Simulation summary

AlScGe (I4/mmm) by DFT-LDA (remark: doubtful: it includes the strain energy of another functional's geometry) => formation energy -0.66 eV per atom
Zn3SeTe2 (Pmm2) by SCAN+rVV10 => calculated widest gap near the Fermi level 1.234 eV, calculated gap between filled and empty levels 1.234 eV
(100)-oriented PdLaGeP surface (P4/nmm), film 12.5 angstroms in thickness by HSE12s => density of states within about 0.2 eV of the Fermi level 0.384 states/eV per atom
Ni4MnY2P3 (P-4m2), Re_{Mn} center, 1/4 substitution by PBEsol+DMFT => largest lasting moment of a d shell in the paramagnet 3.496 μB, largest instantaneous moment of a d shell 3.649 μB
MnSrSi (P4/nmm) by DFT (PBEsol) => elastic constant C13 18.73 GPa, elastic constant C33 34.44 GPa, elastic constant C44 19.02 GPa, largest spin moment on one atom 2.072 μB, Poisson's ratio (Hill average) 0.208, longitudinal speed of sound in a polycrystal 4.037 km/s
In2La6CO (Fm-3m), Cl_{C} center, 1/4 substitution by HSE06 hybrid DFT => density of states within about 0.4 eV of the Fermi level 0.405 states/eV per atom
In4Al2P3Sb2As (R3) by r2SCAN meta-GGA => density 4.726 g/cm³, mean distance to the nearest neighbour 2.555 Å, lattice constant a 7.312 Å, lattice constant c 21.05 Å, mean distance from As to its 4 nearest neighbours 2.578 Å, mean distance from Sb to its 4 nearest neighbours 2.726 Å
Ti6CN3 (P21/m) by HSE06 hybrid DFT => calculated band gap 0.00 eV